- Cr$_2$IrRh (#123): WC (remark: doubtful: it includes the strain energy of another functional's geometry) energy of mixing ΔE$_{mix}$ (reference states: CrRh and CrIr, both in space group P4/mmm) -4.971 meV atom⁻¹